Computed values

Within optPBE-vdW, a Pb atom occupying a Tl lattice site (PbTl) in TlGeI3 (space group No. 62) (substituted fraction x = 1/8) is found to have a ΔE_sub of 1.50 eV.
Within r2SCAN+rVV10, the NiMgO3(0001) surface (space group No. 148) (18.0 Å slab) is found to have a calculated minimum direct band gap of 1.200 eV.